Computed values

With DFT-LDA, we obtain for gadolinium-doped HfO2 in the polar Pca2_1 phase, Gd on 6.25% of cation sites with compensating V_O on 1.56% of O sites ((001) thin film under +1% epitaxial strain, equal biaxial, one Hf30Gd2O63 SQS supercell, single-domain, Cartesian 1 along the longest lattice vector of the polar cell, 3 along +P with fluorite as the zero of polarization) (remark: not checked against measurements) an elastic constant C44 of 88 GPa, an elastic constant C55 of 83 GPa and an elastic constant C66 of 118 GPa.
With ωB97M(2)//PBE0-D3(BJ), we obtain for the gas-phase reaction SnH3(OMe) → SnH4 + HCHO (remark: not checked against measurements) a reaction enthalpy at 298 K of 97.0 kJ/mol.
With r2SCAN meta-GGA, we obtain for Hf5Ir3 intermetallic (P63/mcm, hexagonal) (after r2SCAN structural relaxation) an average Fermi velocity of 2.46 ×10⁵ m/s.
With B3LYP-D4/C-PCM with no outer waters, we obtain for the aqueous species CoCl4(OH)²⁻ (trigonal bipyramidal, quintet) a length of the shortest Co–Cl bond of 2.284 Å, a max. Co-Cl bond distance of 2.531 Å and a Co–O_OH distance of 1.851 Å.
With r2SCAN meta-GGA, we obtain for a substitutional N impurity at the O site adjacent to a substitutional N impurity at the O site in IGZO (P2/m, monoclinic) (Ga and Zn ordered in rows, charge +3, C1 symmetry, atom: the other of the defect's two N, with 1 N and 1 Ga as neighbours) (remark: further local modes may be missing) a largest principal self-force constant with all other atoms frozen of 90.3 eV/Å², an on-site force constant along the intermediate principal axis (all other atoms fixed) of 12.7 eV/Å² and a self-force constant along the softest principal axis with the rest of the lattice frozen of 2.83 eV/Å².
Calculations on the reaction SiH2(g) → SiH2* (addition to dangling bonds; the Si atom bridges the two sites) at the two atoms of one dimer (bare Ge and bare Ge) on otherwise H-passivated Si(001)-2×1 surface (in-plane supercell area 2.36 nm²) with r2SCAN+rVV10 (remark: not checked against measurements; a structure isn't fully relaxed) yield an E(product, best site found) − E(separated reactants) of -3.47 eV.
With DFT (PBEsol), we obtain for Sc-doped wurtzite AlN with Sc on 25% of cation sites (single-domain (0001) epitaxial film, -3% biaxial strain, alloy modeled by one Al36Sc12N48 SQS) (remark: not checked against measurements) an effective piezoelectric coefficient d33,f of a clamped film along the film normal of 4.68 pm/V.
Calculations on gaseous ZnMe(OSiH3)⁻ (doublet, anion of: methyl(siloxo)zinc) with ωB97X-D3(BJ) yield a Hirshfeld partial charge on zinc of 0.08 e, a Hirshfeld charge of the methyl ligand of -0.41 e, a Hirshfeld charge on the siloxo ligand of -0.68 e, a Hirshfeld spin population on the Zn atom of 0.69, a Hirshfeld spin population on the methyl ligand of 0.17 and a Hirshfeld spin population on the siloxo ligand of 0.15.
Calculations on a single Ru adatom on Ta(1 ML, pseudomorphic)/Mo(110) with r2SCAN+rVV10 (remark: the added element's arrangement is assumed) yield a nearest-neighbor Ta distance at the saddle point of the minimum-barrier hop of 2.37 Å, a height h at the TS of the most favorable hop, above the top atom of the clean surface of 1.86 Å, a Bader charge at the saddle point of the lowest-barrier hop of -0.86 e and an adatom spin moment magnitude (Hirshfeld) at the lowest-barrier hopping saddle point of 0.00 μB.
Calculations on the fourth transition state in the aqueous cleavage of the Si-O bond of Si(NH2)2(OH)-OSiH3 (a cluster model of silicon oxynitride) by HF (3 further explicit waters, etchant at 1 mol/L, associative path; at this point: Si-F forms) with B3LYP-D4/C-PCM yield a Si–O distance to the leaving group of 1.654 Å, an imaginary frequency magnitude of 130 cm^-1, a length of the forming Si–F bond of 2.505 Å and a forming bond–leaving group bond angle of 179 deg.
With rev-vdW-DF2, we obtain for the reaction Ir(CH2CHCHCH2)(Cp)* + O* → Ir(cyclo[CCHCHCHCH])(CH2CHCHCH2)* + OH* on Ir(211) (remark: this method missed its lab check; the barrier may be far too high, as the path may not begin at the reactant's lowest pose) an E_act vs. separately adsorbed reactants of 1.34 eV.
With rev-vdW-DF2, we obtain for 3-hexyne adsorbed on Co(0001), with a full layer of H in fcc hollows (coverage 1.19 per nm², reacted: C6H12 (with H2 from the surface, unbound)) (remark: not checked against measurements; other products may be lower) an E_ads for reactive adsorption from the gas phase (negative if exothermic) of -1.61 eV.
With r2SCAN+rVV10, we obtain for ZnEt2 adsorbed on bare GaN(10-10) (coverage 0.55 per nm², reacted: split into ZnC2H5 (on N) and C2H5 (on Ga), 1 Zn-C bond opened) (remark: not checked against measurements; other products may be lower) an E_ads for reactive adsorption from the gas phase (negative if exothermic) of -2.83 eV.
Calculations on an Al atom (in CH3AlCl; bonded to C and Cl, and to 2 Si of the surface) of reacted AlMe2Cl (split into CH3AlCl (on Si) and CH3 (on Si)) on unpassivated silicon (100) in the p(2×2) tilted-dimer structure (θ = 0.85 nm⁻²) with r2SCAN ΔSCF on r2SCAN+rVV10 geometries (remark: its lab check passed, but had no case like this; its calibration, in a metal, may not carry over; other products may be lower) yield an Al 2p3/2 core ionization energy (relative to the vacuum level of the surface with no adsorbate, calibrated using one experimental peak) of 77.87 eV.
Calculations on the gas-phase silylation TiBr4 + SiHCl3 → Ti(SiCl3)Br3 + HBr with CCSD(T)//ωB97X-D3(BJ) (remark: not checked against measurements) yield an enthalpy of reaction at 298 K of 158.2 kJ/mol.
With r2SCAN+rVV10, we obtain for polar orthorhombic ZrO2 (space group Pca2_1) with 3.12% of the cations replaced by Gd and 3.12% by Ta (mechanically free, single SQS configuration Zr30GdTaO64, uniform polarization flip, spacer layers turn polar and polar layers turn into spacers) a mean anion displacement between the two polarization states, relative to the cations of 0.575 Å and a path-averaged dynamical charge of the anion of -1.97 e.
Calculations on an O vacancy near the interface of amorphous HfO2 on amorphous InGaZn4O7 (0.6 Å into the amorphous InGaZn4O7 from interface 1) with HISS (remark: one site in one model; shallow levels aren't counted; a nearby site is lower; a lower state of another sort isn't counted; includes a wider rearrangement of the stack; a lower structure may be missing) yield a stable charge state q for any E_F in the a-InGaZn4O7 gap of 2 e.
Calculations on interstitial O in 4H-silicon carbide (net spin moment: 1 μB for charge +1, 0 μB for charge 0, metastable defect configuration for charge 0) with HISS (remark: from an extrapolated curve; such values missed their lab check) yield a reorganisation energy λ for q = +1, starting at the q = 0 equilibrium geometry of 1.50 eV and a Huang–Rhys factor in charge state +1, starting from the geometry of charge state 0 of 32.
Calculations on one H2 molecule in glassy Si4O5N2 (transition state at the bottleneck of one cell, in a ring of 6 Si, 3 N and 3 O atoms, centered 2.02 Å from the nearest atom of the unperturbed glass, shortest contact H–O 2.31 Å) with r2SCAN+rVV10 (remark: a learned potential made the glass) yield a total Bader charge of the molecule of -0.01 e, a separation of the bonded atoms in the molecule of 0.740 Å, a Δr_max of the host atoms of 0.34 Å and a deformation energy of the glass of 0.19 eV.
Calculations on YNi4B (yttrium nickel boride) (P6/mmm, hexagonal) with r2SCAN meta-GGA (remark: not checked against measurements) yield an electron-phonon coupling parameter of 0.230, an electron–phonon transport coupling parameter λ_tr for current along a of 0.219, a c-axis transport electron–phonon coupling constant of 0.224 and a logarithmic mean phonon energy, ω_log of 19.3 meV.
Calculations on As on N's site in beta-Si3N4 (P63/m) (on the N site with 3 Si neighbours at a mean 1.74 Å, net spin 1 μB at charge +1 and 0 μB at charge 0, in a metastable form at charge +1) with DD-r2SCAN (remark: one charge is never the lowest (negative U); such values missed their lab check) yield a luminescence band width at 0 K for capture of an electron by the defect with charge +1 of 0.57 eV.
Calculations on lead-doped Hf0.5Zr0.5O2 in the polar Pca2_1 phase, Pb on 3.12% of cation sites with compensating V_O on 1.56% of O sites (relaxed lattice parameters and positions (zero stress), one Zr16Hf15PbO63 SQS, no configurational averaging) with DFT-LDA (remark: not checked against measurements) yield a ⟨ε_∞⟩ of 5.41.
With one-shot HSE06 on r2SCAN+rVV10 orbitals and geometries, we obtain for a freestanding Hf0.5Zr0.5O2 membrane with (010) faces and 2 cation layers, derived from the monoclinic P21/c polymorph (interleaved Hf and Zr atomic planes, adsorbate-free) (remark: not checked against measurements; it may have no barrier to the lower form; only metastable) a surface energy (mean of both faces) of 2.06 J/m^2 and an energy with respect to the bulk monoclinic (P21/c) phase of 1703.4 meV per cation.
Calculations on a free-standing 3.07 nm thick (111) film of CoSi2 (Fm-3m) (30 atomic layers, both faces Si-terminated and cut 0.77 Å above the next Co layer, with 8.2 O atoms/nm² adsorbed in an ordered layer on the top face, 300 K, current along [10-1]) with RPBE on rescaled r2SCAN geometries (remark: not checked against measurements) yield a Sharvin conductance per unit width of 29.0 G₀/nm, an area-specific ballistic conductance G_bal/A of 0.724 ×10¹⁵ S/m², a ballistic conductance per unit area normalised by its bulk value of 0.924, a conductivity relative to bulk at the same constant relaxation time of 0.726 and a ballistic conductance relative to the clean film along the same crystal direction of 0.987.